Calculated properties

one adsorbed Y atom on an Al(111) substrate by r²SCAN+rVV10 => distance to the closest Al atom at the transition state for the easiest surface hop 2.81 Å, height h at the TS of the most favorable hop, above the top atom of the clean surface 2.19 Å, absolute Hirshfeld spin moment of the adatom at the saddle point of the easiest hop 0.00 μ_B